rhombohedral YCu₃Te₃ [R3̄, No. 148] / MPB, on r2SCAN with the gap of HSE06 / minimum center-to-center spacing of two waveguides at a wavelength of 1310 nm 873 nm
monoclinic MgAs₂Se₄ [C2/m, No. 12] / MPB, on r2SCAN with the gap of HSE06 / minimum center-to-center spacing of two waveguides at a wavelength of 1310 nm 884 nm
rhombohedral ScIn₃S₆ [R3, No. 146] / MPB, on r2SCAN with the gap of HSE06 / minimum center-to-center spacing of two waveguides at a wavelength of 1310 nm 1189 nm
triclinic Cu₆Al₆Si₁₁P₂₀Se₄ [P1, No. 1] / MPB, on r2SCAN with the gap of HSE06 / minimum center-to-center spacing of two waveguides at a wavelength of 1310 nm 1003 nm
tetragonal Rb₂TiAl₂P₄ [P4₂/mcm, No. 132] / MPB, on r2SCAN+rVV10 with the gap of HSE06 / minimum center-to-center spacing of two waveguides at a wavelength of 1310 nm 1289 nm
triclinic Li₃Sc₇Ge₄Mo₁₂S₄₂ [P1, No. 1], gap: HSE06, wavelength: 1310, height: 262 / MPB, on r2SCAN with the gap of HSE06 / minimum center-to-center spacing of two waveguides at a wavelength of 1310 nm 982 nm
monoclinic InGa₂Al₁₀Sb₁₁As₂ [C2, No. 5] / MPB, on r2SCAN with the gap of HSE06 / minimum center-to-center spacing of two waveguides at a wavelength of 1310 nm 905 nm
rhombohedral GaSiAsSe [R3m, No. 160] / MPB, on r2SCAN with the gap of HSE06 / minimum center-to-center spacing of two waveguides at a wavelength of 1310 nm 1082 nm
Cu4Re6Te3S8 [R-3c] / MPB, on r2SCAN with the gap of HSE06 / minimum center-to-center spacing of two waveguides at a wavelength of 1310 nm 917 nm